Compound  Space group  System  Theory  Remark  Result
Cl substituting for one Si atom at a depth of 0.5 Å in Si/Ti-terminated C54-TiSi2(131)  -  axis convention a < b < c, Cl relaxes away from the substitutional site  BEEF-vdW on rescaled rev-vdW-DF2 geometries  the same calculation in rev-vdW-DF2 missed its lab check on pure metals; metastable, as the impurity lies lower away from the site  incorporation energy of Cl in place of Si (Cl supplied by gaseous HCl minus ½ H2, displaced atom going to crystalline Si) 0.38 eV; E_seg (vs. equivalent site 4.6 Å deep, negative when this site is preferred) -1.62 eV
2×1-reconstructed Si(100) with both atoms of each dimer terminated by one H apiece  -  reaction HfCpCl3 → Hf(C5H5)Cl2* + Cl* (opening one of the surface's Si-Si bonds; HfCpCl3 = trichloro(cyclopentadienyl)hafnium), 1.18 nm² surface unit cell, gas-phase pressure of 10 Pa  transition-state theory on HSE06-D3(BJ)//r²SCAN+rVV10  r2SCAN+rVV10 missed its lab check on sticking probabilities; with estimated vibrations  log10[k(250 °C)/s⁻¹] for the adsorbed precursor state reacting -4.6
α-germanium  -  Si_Ge–N_Ge, at the measured lattice, charge 0, Cs symmetry, local vibrational mode: the 4th highest of 5  r²SCAN  -  harmonic vibrational frequency 336 cm-1; harmonic vibrational frequency with the defect's ¹⁴N replaced by ¹⁵N 336 cm-1; harmonic frequency with the defect's ²⁸Si replaced by ³⁰Si 328 cm-1
the Mo-terminated A15 Mo3Al(001) / 2.7 O atoms per nm² / AlMo2-terminated A15 Mo3Al(001) junction  -  listed from the bottom up, close-packed rows parallel  r²SCAN  an idealized interface  mean Bader net charge q of the O atoms in the interfacial layer -1.43 e; minimum O-Al internuclear distance 1.76 Å; minimum O-Mo internuclear distance 1.99 Å
carbon  Fd-3m  Shockley partial with its Burgers vector at 90° to the dislocation line, Burgers vector 1/6⟨112⟩, line along ⟨110⟩, glide plane (111), core structure: glide set, with the single-period reconstruction, dipole array with cores 12 Å apart  r²SCAN  this method missed its lab check  ΔE_core per unit dislocation length, referenced to the core configuration most stable in r2SCAN 0.227 eV/Å
the reaction HCl* → Cl* + H* on Ir(111) precovered with 6.8 Cl per nm²  -  1.03 nm² cell  RPBE//rev-vdW-DF2  an adsorbed state may be short-lived  ETS − EIS, with the adsorbed reactant as initial state 0.41 eV
non-crystalline In–Ga–Zn oxide with [In]:[Ga]:[Zn] = 3:2:1  -  O atom (neighbours Ga at 1.86 Å (which has 4 O), In at 2.12 Å (4 O), In at 2.44 Å (6 O), In at 2.49 Å (6 O); 2.95 Å from the defect) at an O vacancy (charge +1; the missing O was bonded to 3 In and 1 Ga; nearest metals Ga at 1.5 Å, In at 1.9 Å, In at 2.3 Å, In at 2.9 Å and Ga at 3.7 Å)  r²SCAN  a learned potential made the glass; this form is never the stable one in HSE06  s-like net spin within the atom's PAW radius 0.004 electrons; p-projected spin density integrated over the atomic PAW sphere 0.081 electrons
β-Ga2O3 (C2/m) with substitutional Ta_Ga at a concentration of 1.6×10²¹ cm⁻³ (4.17% of Ga sites)  -  periodic neutral impurity centers, 6 O in the first coordination shell, pristine r2SCAN lattice vectors, non-SOC calculation  HSE06 on r²SCAN geometries  not checked against measurements  mean energy of the minority-spin Ta d level in the conduction band (above the valence band edge) 6.50 eV; bottom of the minority-spin Ta d level in the conduction band (above the valence band edge) 6.25 eV; top of the minority-spin Ta d level in the conduction band (above the valence band edge) 6.83 eV; filling fraction of the minority-spin Ta d level resonant with the conduction band 0.0 %; share on Ta of the minority-spin Ta d level in the conduction band 60 %